First-principles data

| crystal | case | theory | remark | result |
|---|---|---|---|---|
| the aqueous oxidation of the Si-Ge bond of Si(OSiH3)3-GeH3 (a cluster model of SiGe under its native oxide) by peracetic acid | 3 further explicit waters, etchant at 1 mol/L, multistep oxidation | B3LYP-D4/C-PCM | this method missed its lab check; ωB97M-V's barriers for Ge and SiGe are far above those from measured etch rates | rise in G at 25 °C evaluated between the same two points as the ωB97M-V barrier 73.3 kJ mol⁻¹ |
| amorphous Al2O3 on monolayer WSe2 | O atom (bonded to 2 Al at 1.69 to 1.72 Å with an angle of 117°; 1.7 Å into the amorphous Al2O3 from the interface) in a stack | HSE06 ΔSCF on HSE06+D3(BJ) geometries | atoms' shifts narrowly missed their lab check; one small model of the interface | O 1s binding energy shift relative to the average inside the amorphous Al2O3 -1.81 eV |